DFT results

Compound, Symmetry, Method, Result
tetragonal BaIn2PbBi, I-4m2, r²SCAN, magnetization M 0.00 μB/atom
Cs2Ti2O5, C2/m, r²SCAN, cell volume per atom 18.0 A^3/atom
orthorhombic LiPd4H3, Immm, r²SCAN, mass density 8.85 g/cc; decomposition energy ΔE_d (compound minus competing phases) 29 meV per atom; atomisation energy per atom 3.33 eV/atom; DOS at the Fermi level 0.26 per eV per atom
tetragonal CsAuF3, I4/mmm, r²SCAN+rVV10, cell volume per atom 19.7 A^3/atom